DFT results

PtSn4 [#68] / DFT-LDA / density of states within about 0.2 eV of the Fermi level: 0.339 states/eV per atom
CdSnS2 [#160], +1.5% uniaxial strain along [1-100] / PBE0@PBE / calculated smallest direct gap: 1.121 eV
chromium phosphate, free-standing 2D crystal / HSE / ionization potential: 9.21 eV
NdTiO2S [#123] / GGA-PBE / formation energy: -2.54 eV/atom
LiAgCl2 [#166] / GGA-PBEsol / lowest optical phonon at the zone centre (negative if imaginary): 81.34 cm⁻¹
In2AlP2Bi [#156] / PET-OMAD-S (machine-learned potential) / elastic constant C44: 12.14 GPa
Ba2CrVO6 [#225] / r²SCAN / largest spin moment on one atom: 2.720 μB
rock-salt titanium nitride, -0.75% biaxial strain in the (110) plane / GFN1-xTB (tight binding) (remark: without LO-TO splitting) / highest zone-center phonon: 302 cm-1
ZrV6Pb2O18 [#1] / r²SCAN / magnetic moment: 0.00 μB/atom
Ti8Mo4CN3 [#164], at 8 GPa / r²SCAN / volume: 12.7 Å³/atom
Ag3In2Sn [P4/mmm] / DFT-LDA / formation energy: 0.04 eV/atom
B4N3P [#187] / GFN1-xTB (tight binding) (remark: doubtful: it relaxed to a cell whose proportions differ from the given one's by over 8%; without LO-TO splitting) / highest zone-center phonon: 1801 cm-1
SnSiO4 [#65], on the lattice of SnGeO4 / MACE-MPA-0 (machine-learned potential) / shear modulus (Hill average): 97.17 GPa / Young's modulus (Hill average): 238.2 GPa / Poisson's ratio (Hill average): 0.226 / longitudinal speed of sound in a polycrystal: 7.232 km/s / transverse speed of sound in a polycrystal: 4.305 km/s / elastic Debye temperature: 635.6 K
LiCaSn [#187] / AM05 / volume: 24.5 Å³/atom
Al2PSb [#115], -1.2% uniaxial strain along [100] / PET-OMat-S (machine-learned potential) (remark: without LO-TO splitting) / highest zone-center phonon: 378 cm-1
ReSSe [#156] / r2SCAN+rVV10 / formation energy: -0.27 eV/atom
germanium telluride, free-standing 2D crystal, +3% biaxial strain in its plane / RPBE / electron affinity: 3.50 eV
yttrium trialuminide [#225] / rev-vdW-DF2 / calculated band gap: 0.00 eV
HfSn3O8 [#121], at 2.5 GPa / GGA-PBEsol / volume: 11.2 Å³/atom
AgTe [#216] / PW91 (remark: doubtful: it includes the strain energy of another functional's geometry) / formation energy: 0.06 eV/atom
PbGe [#216], -1.6% uniaxial strain along [111] / r2SCAN+rVV10 / volume: 31.5 Å³/atom
Pb3HfZrSnO9 [#156] / MACE-MPA-0 (machine-learned potential) / lowest optical phonon at the zone centre (negative if imaginary): 24.52 cm⁻¹
CoCu2Al3 [#42], at 10 GPa / SCAN / volume: 12.2 Å³/atom
MoNbCo4 [#216] / GGA-PBEsol / formation energy: -0.09 eV/atom
TaWS4 [P-3m1] / PBE+D3(BJ) / volume: 18.1 Å³/atom
CaCd2P2 [#164], at 6 GPa / GGA-PBEsol (remark: doubtful) / static dielectric constant: 18.9
SiGe5N8 [#6] / DFT-LDA / volume: 12.0 Å³/atom
IrWO5 [#38], +0.8% biaxial strain in the (001) plane / GGA-PBE / longest distance from W to its first shell of neighbours: 2.042 Å / strain normal to the (001) plane: -0.300 %
NbPtS4 [#10] / MACE-MPA-0 (machine-learned potential) (remark: doubtful: it includes the strain energy of another functional's geometry) / formation energy: -0.53 eV/atom
Sc3InAlN5 [#8], +3.6% biaxial strain in the (100) plane / r²SCAN / electron effective mass: 0.53 m_e
B5AlP4As2 [#8] / r²SCAN / calculated band gap: 0.99 eV
γ-Nb4N3 / r²SCAN / density of states within about 0.2 eV of the Fermi level: 0.371 states/eV per atom